DFT results

Task: estimate the r²SCAN result for K2HgPb (#63).
Answer: V/N 38.6 Å³/atom